formula  symmetry  system  theory  remark  result
amorphous carbon-doped silicon oxide (SiCOH) with a methyl/Si molar ratio of one third (represented by Si30C10O55H30)  -  reaction Si-CH3 + H2S → Si-SH + CH4 of one molecule with one Si-CH3 bond, one representative site, d(Si–C) = 1.84 Å, attacked Si bound to 3 O + 1 C, leaving C to 3 H + 1 Si, ∠Si–C–X = 110°, 111°, 111°  rev-vdW-DF2 on r2SCAN+rVV10 geometries  barely checked against measurements; the glass is a bond-switching model; probably about 0.2 eV too low, to judge by coupled cluster on molecules; the saddle has a second imaginary mode  E_TS (vs. free gas + empty glass) 2.45 eV; energy barrier relative to the most stable pre-reaction complex at the bond 2.79 eV
Si2N2O  Cmc21  Sc on Si's site, charge 0, spin 1/2, about C1 symmetry, nucleus: Sc with 1 O at 1.87 Å and 4 N at 1.98 to 2.86 Å, part of the defect, 2.19 Å from the atom with the most spin  DD-PBE0 on HSE06 geometries  transition-metal guests' couplings missed their lab check  ⁴⁵Sc isotropic hfc constant -23.4 MHz; anisotropic hyperfine constant b of ⁴⁵Sc (A∥ = a + 2b) -0.60 MHz
dissociation of adsorbed Si2Cl6 into SiCl2SiCl3* and Cl* on Si-terminated CoSi2(111) bearing 1.8 PF3 per nm²  -  simulation cell of 1.12 nm² in the surface plane  harmonic transition-state theory on RPBE//rev-vdW-DF2  may be too fast, as any rise to the separated fragments isn't counted  log10(s_r) at 300 °C, with s_r the reactive sticking coefficient without blocking by the layer -20.4
Ni1 Si2  Fm-3m  interstitial N atom, p(NH3) = p(H2) = 1 bar, assuming no compound formation  PBEsol on rescaled r2SCAN geometries  not checked against measurements  log10 of the equilibrium concentration of dissolved N in atoms per host atom at 100 °C -29.4; log10 of the equilibrium concentration of dissolved N in atoms per host atom at 400 °C -15.3; log10 of the equilibrium concentration of dissolved N in atoms per host atom at 800 °C -8.6
O vacancy with 2 N in place of 2 O beside it near the interface of orthorhombic Hf0.5Zr0.5O2(100) on amorphous SiO2  -  depth into orthorhombic Hf0.5Zr0.5O2 from interface 1: 0.3 Å  HSE06  one site in one model  total spin moment in charge state +3 1 μB; Hirshfeld spin population of the most spin-polarized atom, N, charge state +3 0.56 μB
AlSb (F-43m) with Si on 6.25% of the Al sites (1.1×10²¹ cm⁻³)  -  periodic array of neutral dopants, at the undoped r2SCAN+rVV10 lattice, no spin-orbit coupling  TASK on r2SCAN geometries  not checked against measurements; the conduction band edge is ill-defined  energy shift of the lowest minority-spin split CBM level relative to the undoped host -0.181 eV; share of the minority-spin CBM spectral weight carried by the lowest split level 56 %; doping-induced shift of the second-lowest level of the split conduction band edge (minority spin) 0.083 eV; minority-spin spectral weight of the second-lowest level of the split conduction band edge 40 %
CO2 adsorbate on tetragonal WSi2(112) (Si termination) precovered with CO at 9.6 nm⁻²  -  simulation cell of 1.24 nm² in the surface plane  optB88-vdW//rev-vdW-DF2  the same calculation in rev-vdW-DF2 missed its lab check on clean surfaces; the surface itself rearranges; the layer rearranges into a lower form than its reference; an adsorbed state may be short-lived; the layer has a lower arrangement that the search missed; the search may have missed a lower arrangement of the layer; may include a further rebuilding of the surface; the layer is metastable; it binds differently on the clean surface  adsorption energy difference from the bare surface (positive if weaker) 1.53 eV
free-standing (101) slab of tetragonal (P42/nmc) HfO2 with 6 cation layers  -  indexed on a 3.6 × 3.6 × 5.2 Å cell, with 2 H2O taken up on each face, doped with 2 La for Hf and 1 O vacancy per 45 Å² cell, dopants in the second cation layer at the face with the lower vacuum level before doping  one-shot HSE06 on r2SCAN+rVV10 orbitals and geometries  the same calculation in r2SCAN+rVV10 missed its lab check; the doped film is only metastable with the dopants in the middle  energy change on moving La from the middle of the film to the given site (negative if favorable) -0.121 eV per La
Si(100)-(2×1)-H phase with all dimers doubly occupied as H–Si–Si–H  -  band of the C-N stretch of N bonded to C and Mo (mixed with the Mo-N stretch of N bonded to C and Mo; the 3rd highest in wavenumber of 3 such; 2 modes per cell) at the reacting site after the step Si-H* + Mo(NtBu)2(NMe2)2 → Si-Mo(NtBu)2(NMe2)* + HNMe2, lateral cell size 1.2 nm²  r2SCAN+rVV10  not checked against measurements; the product may have lower forms  infrared intensity per cell for polarization perpendicular to the surface 0.2 km/mol
hydroxylated α-Al2O3(0001), with 15.3 bridging OH per nm²  -  band of the Al-O stretch of OH bonded to two Al (3 modes per cell) at the reacting site after the step O-H* + HfI4 → O-HfI3* + HI, 1.4 nm² cell  PBEsol  such values missed their lab check in r2SCAN+rVV10; the product may have lower forms; less sure, as it couples to atoms that were held  ω_harm (intensity-weighted mean) 666 cm⁻¹
clean gold (111) surface  -  ordered monolayer of the sulfonic acid C8H18O3S (R-SO3H → RSO3* + ½ H2, R = octyl), coverage 4.58 molecules nm⁻², 1 per surface cell  BEEF-vdW on rev-vdW-DF2 geometries  not checked against measurements; without the herringbone reconstruction  monolayer formation energy per molecule from the uncoated substrate and the vapor (negative values favorable) -0.28 eV; substrate work function before coating 5.34 eV
monoclinic HfO2  P21/c  C–Mg defect pair (C_O–Mg_Hf), charge 0, spin 1, on the O site with 3 Hf at a mean 2.08 Å, about C1 symmetry, nucleus: Mg with 6 O at 1.99 to 2.31 Å and 1 C at 2.36 Å, part of the defect, 2.36 Å from the atom with the most spin  HSE06  the ground state is unsure; the sign means little, as η is near 1  ²⁵Mg quadrupolar coupling constant C_Q 4.04 MHz; quadrupolar asymmetry parameter η_Q 0.91
InAl7N8  Cm  Re on In's site, an ordered alloy  HSE06  a charge may not be stable  highest stable charge q 4 e
free-standing (101) slab of tetragonal (P42/nmc) ZrO2 with 6 cation layers  -  Miller indices referred to the 3.6 × 3.6 × 5.2 Å cell, unpassivated, 1 Sn_Zr per 45 Å² surface cell, dopants in the second cation layer  r2SCAN+rVV10  not checked against measurements  solution energy (taking up rutile SnO2 and giving off monoclinic ZrO2) 0.414 eV per Sn; doping-induced change in the vacuum level difference (dopant-side surface minus opposite surface) 0.02 eV
amorphous Al2O3 on amorphous In3GaZn2O8  -  Al atom (bonded to 4 O at 1.71 to 1.84 Å; 2.7 Å from the defect's centre; 0.2 Å into the amorphous In3GaZn2O8 from the interface) at an O vacancy (charge +2; 1.2 Å into the amorphous Al2O3 from the interface) in a stack  HSE06 ΔSCF  atoms' shifts narrowly missed their lab check; one small model of the interface; includes a wider rearrangement of the stack; the frozen core made Al's shifts 12% off in test molecules  XPS binding-energy shift of Al 2p from the same atom's defect-free value 0.51 eV
Mg_6 on clean GaAs(110)  -  most stable configuration found, no reaction with the surface  rev-vdW-DF2  the same calculation in r2SCAN+rVV10 missed its lab check; a larger cell may hold a lower, longer shape; the flat form isn't level  energy cost of dividing into two surface-bound clusters with 4 and 2 atoms 0.74 eV